DFT results

r²SCAN+U gives In2MnF5 [#60] an electrons per atom (filled shells, F 2p) of 5.6 and a band centre from the Fermi level (filled shells, F 2p) of -6.52 eV.

DFT (r2SCAN) gives GaNi2La2 [#65] an electrons per atom (filled shells, Ga 4s) of 1.3, a band centre from the Fermi level (filled shells, Ga 4s) of -6.09 eV, an electrons per atom (filled shells, Ga 4p) of 2.0 and a band centre from the Fermi level (filled shells, Ga 4p) of -1.70 eV.

r²SCAN+rVV10 gives Bi3Mg7N2 [#65] an electrons per atom (filled shells, Bi 6s) of 1.9, a band centre from the Fermi level (filled shells, Bi 6s) of -10.84 eV, an electrons per atom (filled shells, Bi 6p) of 4.7, a band centre from the Fermi level (filled shells, Bi 6p) of -2.28 eV, an electrons per atom (filled shells, N 2p) of 5.0 and a band centre from the Fermi level (filled shells, N 2p) of -3.36 eV.

DFT (r2SCAN) gives Li3AsO4 [#31] an electrons per atom (filled shells, As 4s) of 0.5, a band centre from the valence band top (filled shells, As 4s) of -7.39 eV, an electrons per atom (filled shells, As 4p) of 1.2, a band centre from the valence band top (filled shells, As 4p) of -3.91 eV, an electrons per atom (filled shells, O 2p) of 5.1 and a band centre from the valence band top (filled shells, O 2p) of -1.60 eV.

DFT (r2SCAN) gives YNbAl [P4/nmm] an electrons per atom (filled shells, Y 4d) of 1.9, a band centre from the Fermi level (filled shells, Y 4d) of -1.43 eV, an electrons per atom (filled shells, Nb 4d) of 4.3, a band centre from the Fermi level (filled shells, Nb 4d) of -1.45 eV, an electrons per atom (filled shells, Al 3p) of 2.4 and a band centre from the Fermi level (filled shells, Al 3p) of -1.65 eV.

r²SCAN+rVV10 gives C13H10CdCl2N6 [#2] an electrons per atom (filled shells, H 1s) of 0.7, a band centre from the valence band top (filled shells, H 1s) of -5.68 eV, an electrons per atom (filled shells, Cl 3p) of 5.7 and a band centre from the valence band top (filled shells, Cl 3p) of -0.56 eV.

r²SCAN+U gives CrNbF6 [P-1] an electrons per atom (filled shells, Cr 3d) of 4.2, a band centre from the valence band top (filled shells, Cr 3d) of -1.98 eV, an electrons per atom (filled shells, Nb 4d) of 2.5, a band centre from the valence band top (filled shells, Nb 4d) of -5.43 eV, an electrons per atom (filled shells, F 2p) of 5.6 and a band centre from the valence band top (filled shells, F 2p) of -6.65 eV.

DFT (r2SCAN) gives Ga2Zn3Mg8 [#65] an electrons per atom (filled shells, Zn 3d) of 10, a band centre from the Fermi level (filled shells, Zn 3d) of -7.54 eV, an electrons per atom (filled shells, Ga 4s) of 1.7, a band centre from the Fermi level (filled shells, Ga 4s) of -6.40 eV, an electrons per atom (filled shells, Ga 4p) of 4.0 and a band centre from the Fermi level (filled shells, Ga 4p) of -2.08 eV.

r²SCAN+rVV10 gives TlLi2SbCl6 [#148] an electrons per atom (filled shells, Cl 3p) of 5.5 and a band centre from the valence band top (filled shells, Cl 3p) of -2.79 eV.

r²SCAN+U gives PuZnAcO6 [#149] an electrons per atom (filled shells, Zn 3d) of 9.9, a band centre from the valence band top (filled shells, Zn 3d) of -4.45 eV, an electrons per atom (filled shells, Ac 6d) of 0.9, a band centre from the valence band top (filled shells, Ac 6d) of -2.68 eV, an electrons per atom (filled shells, Ac 5f) of 0.4 and a band centre from the valence band top (filled shells, Ac 5f) of -2.02 eV.

DFT (r2SCAN) gives AlGaZr2Mg2 [#187] an electrons per atom (filled shells, Zr 4d) of 3.3, a band centre from the Fermi level (filled shells, Zr 4d) of -1.65 eV, an electrons per atom (filled shells, Ga 4s) of 1.3, a band centre from the Fermi level (filled shells, Ga 4s) of -6.68 eV, an electrons per atom (filled shells, Ga 4p) of 3.0 and a band centre from the Fermi level (filled shells, Ga 4p) of -2.28 eV.

DFT (r2SCAN) predicts that CoZr4Ge [#124] has an electrons per atom (filled shells, Zr 4d) of 3.1, a band centre from the Fermi level (filled shells, Zr 4d) of -1.52 eV, an electrons per atom (filled shells, Co 3d) of 7.9, a band centre from the Fermi level (filled shells, Co 3d) of -1.89 eV, an electrons per atom (filled shells, Ge 4s) of 1.3 and a band centre from the Fermi level (filled shells, Ge 4s) of -8.83 eV.

r²SCAN+U gives TaCoSr3O7 [#41] an electrons per atom (filled shells, Co 3d) of 6.8, a band centre from the valence band top (filled shells, Co 3d) of -4.80 eV, an electrons per atom (filled shells, Ta 5d) of 2.4, a band centre from the valence band top (filled shells, Ta 5d) of -5.20 eV, an electrons per atom (filled shells, O 2p) of 5.1 and a band centre from the valence band top (filled shells, O 2p) of -3.06 eV.

r²SCAN+U gives NbTiCrO6 [#102] an electrons per atom (filled shells, O 2p) of 4.9 and a band centre from the valence band top (filled shells, O 2p) of -3.26 eV.

r²SCAN+U gives Bi2CuO7S [#15] an electrons per atom (filled shells, S 3p) of 1.2, a band centre from the valence band top (filled shells, S 3p) of -6.42 eV, an electrons per atom (filled shells, O 2p) of 5.0 and a band centre from the valence band top (filled shells, O 2p) of -2.99 eV.

DFT (r2SCAN) gives Gd3AlCrS7 [P1] an electrons per atom (filled shells, S 3p) of 4.7 and a band centre from the valence band top (filled shells, S 3p) of -3.91 eV.